Calculated properties

* MnFe3Si8 (P4/mmm): r²SCAN (remark: the magnetic order is undecided) magnetic moment per atom 0.10 μ_B/atom